Simulation summary

- rhombohedral samarium sesquioxide (R-3c): DFT-r2SCAN (remark: 4f moments left out) net magnetic moment μ 0.00 μ_B/atom